Within LAK on r²SCAN geometries, a Zn atom (bonded to 4 O; 3.20 Å from the defect) at an O vacancy holding one H (charge -1; as H on metal; the missing O was bonded to 5 Zn; nearest metals Zn at 2.0 Å, Zn at 2.0 Å, Zn at 2.2 Å, Zn at 2.4 Å and Zn at 2.5 Å) in amorphous Ga-Zn oxide (Ga:Zn = 1:5) (remark: such values missed their lab check; a learned potential made the glass; it may ionize in a larger cell; metals trap two of the electrons, and in HSE06 such forms are almost never as stable as charge +1) is found to have a quadrupole coupling C_Q of ⁶⁷Zn of -16.9 MHz. A Zn atom (bonded to 4 O at 1.94 to 2.04 Å) in amorphous indium zinc oxide with an atomic In:Zn ratio of 1:3 (non-defective cell, melt-quench realization 7) was studied in HSE06 on r²SCAN geometries (remark: such values missed their lab check; a learned potential made the glass), where its quadrupole coupling C_Q of ⁶⁷Zn equals 18.3 MHz. Within HSE06 on r²SCAN geometries, a Zn atom (bonded to 4 O at 1.94 to 2.02 Å) in amorphous indium zinc oxide with an atomic In:Zn ratio of 1:2 (non-defective cell, melt-quench realization 4) (remark: such values missed their lab check; a learned potential made the glass) is found to have a quadrupole coupling C_Q of ⁶⁷Zn of 15.0 MHz. Within DFT-r2SCAN, a Zn atom (bonded to 4 O; 3.90 Å from the defect) at interstitial H (charge +1; as a hydroxyl; nearest metals Zn at 2.4 Å, Zn at 2.4 Å, Zn at 2.5 Å, In at 2.8 Å and Ga at 2.8 Å) in amorphous InGaZnO_x (In/Ga/Zn molar ratio 1/3/6) (remark: such values missed their lab check; a learned potential made the glass; includes a lasting rearrangement of the glass) is found to have a quadrupole coupling C_Q of ⁶⁷Zn of 22.8 MHz and a field-gradient asymmetry η of 0.60. Within LAK on r²SCAN geometries, a Zn atom (bonded to 4 O; 2.49 Å from the defect) at interstitial H (charge -1; as a hydroxyl; nearest metals Zn at 2.5 Å, Zn at 2.5 Å, Zn at 2.6 Å, Zn at 2.7 Å and In at 2.9 Å) in amorphous In-Zn oxide (In:Zn = 1:5) (remark: such values missed their lab check; a learned potential made the glass; it may ionize in a larger cell; metals trap two of the electrons, and in HSE06 such forms are almost never as stable as charge +1; includes a lasting rearrangement of the glass) is found to have a quadrupole coupling C_Q of ⁶⁷Zn of -21.1 MHz. Within LAK on r²SCAN geometries, a Zn atom (bonded to 5 O; to 4 O without the defect; 2.83 Å from the defect) at an O vacancy (charge +2; the missing O was bonded to 1 Ga and 2 Zn; nearest metals Zn at 1.9 Å, Ga at 2.4 Å, Zn at 2.4 Å, Ga at 2.7 Å and Zn at 2.8 Å) in amorphous gallium zinc oxide with an atomic Ga:Zn ratio of 1:1 (remark: such values missed their lab check; a learned potential made the glass; the sign means little, as η is near 1) is found to have a quadrupole coupling C_Q of ⁶⁷Zn of -12.2 MHz. A Zn atom (bonded to 4 O; 3.96 Å from the defect) at an O vacancy with one H 4.0 Å away (charge -1; as H on metal; the missing O was bonded to 1 Ga and 2 Zn; the metals nearest to the vacant site are Zn at 1.4 Å, Zn at 1.7 Å, Ga at 2.1 Å, Ga at 3.1 Å and Zn at 3.2 Å) in amorphous gallium zinc oxide with an atomic Ga:Zn ratio of 1:2 was studied in LAK on r²SCAN geometries (remark: such values missed their lab check; a learned potential made the glass; metals trap two of the electrons, and in HSE06 such forms are almost never as stable as charge +1), where its quadrupole coupling C_Q of ⁶⁷Zn equals 25.2 MHz. A Zn atom (neighbours O at 1.92, 2.00 and 2.05 Å; H at 1.69 Å; nearest metal Zn at 3.03 Å; 1.69 Å from the defect) at an O vacancy holding one H (charge +1; as H on metal; the missing O was bonded to 1 Ga and 3 Zn; nearest metals Zn at 1.8 Å, Zn at 1.8 Å, Zn at 2.2 Å, Ga at 2.7 Å and Zn at 3.3 Å) in amorphous InGaZnO_x (In/Ga/Zn molar ratio 1/1/2) was studied in LAK on r²SCAN geometries (remark: such values missed their lab check; a learned potential made the glass; the sign means little, as η is near 1), where its quadrupole coupling C_Q of ⁶⁷Zn equals 13.0 MHz and its field-gradient asymmetry η equals 0.99. Within HSE06 on r²SCAN geometries, a Zn atom (bonded to 4 O; 3.46 Å from the defect) at an O vacancy holding one H (charge +1; as H on metal; the missing O was bonded to 2 In and 2 Zn; nearest metals Zn at 1.8 Å, In at 2.0 Å, In at 2.5 Å, Zn at 2.7 Å and In at 3.5 Å) in amorphous InGaZnO_x (In/Ga/Zn molar ratio 2/1/3) (remark: such values missed their lab check; a learned potential made the glass) is found to have a quadrupole coupling C_Q of ⁶⁷Zn of -16.0 MHz. A Zn atom (bonded to 4 O; 2.33 Å from the defect) at interstitial H (charge -1; as a hydroxyl; nearest metals Zn at 2.3 Å, Ga at 2.5 Å, In at 2.7 Å, In at 3.0 Å and Ga at 3.1 Å) in amorphous InGaZnO_x (In/Ga/Zn molar ratio 2/3/1) was studied in DFT-r2SCAN (remark: such values missed their lab check; a learned potential made the glass; it may ionize in a larger cell; metals trap two of the electrons, and in HSE06 such forms are almost never as stable as charge +1; includes a lasting rearrangement of the glass), where its quadrupole coupling C_Q of ⁶⁷Zn equals 41.2 MHz and its field-gradient asymmetry η equals 0.74. Within HSE06 on r²SCAN geometries, a Zn atom (bonded to 4 O at 1.95 to 2.11 Å) in amorphous InGaZnO_x (In/Ga/Zn molar ratio 1/2/1) (non-defective cell, melt-quench realization 6) (remark: such values missed their lab check; a learned potential made the glass) is found to have a quadrupole coupling C_Q of ⁶⁷Zn of 26.1 MHz. Within DFT-r2SCAN, a Zn atom (bonded to 4 O; 3.95 Å from the defect) at interstitial H (charge -1; as H on metal; nearest metals Ga at 1.6 Å, Zn at 2.1 Å, Ga at 2.3 Å, Ga at 2.9 Å and Ga at 3.1 Å) in amorphous Ga-Zn oxide (Ga:Zn = 2:1) (remark: such values missed their lab check; a learned potential made the glass; usually not the lowest form at this charge; includes a lasting rearrangement of the glass) is found to have a quadrupole coupling C_Q of ⁶⁷Zn of 11.2 MHz and a field-gradient asymmetry η of 0.56.